transition-state theory on rev-vdW-DF2//r²SCAN+rVV10 (no better than guessing on published processes) run on W(110), with half a layer of O in threefold hollows (2×1) versus amorphous SiO2 with 4.1 OH per nm², initial uptake of HfCl4 with no inhibitor, precursor at 10 Pa (remark: this method missed its lab check on sticking probabilities; first steps on ideal surfaces, not a film's selectivity; one patch of a glass that a learned potential made; the limits are for a further step that takes 1 s or no time; the slab has a lower form; this approach missed its lab check on selectivity; uptake on O-covered W may be too high) finished: lower limit of log10 of the uptake rate on O-covered W over that on SiO2 (350 °C) = -1.9, upper limit of log10 of the uptake rate on O-covered W over that on SiO2 (350 °C) = 1.0